Simulation summary

Calculations on the In vacancy in ZB InP (charge -1, spin 1, about C2v symmetry, nucleus: P with 3 In at 2.56 Å, with the most spin, mean of 2 alike) with r²SCAN on HSE06 geometries (remark: a lower, rearranged state exists; the ground state is unsure; the isotropic part lacks core polarization) yield an isotropic component of the phosphorus-31 hyperfine tensor of 190 MHz and an axial hyperfine parameter b of phosphorus-31 (with A∥ = a + 2b) of 109 MHz.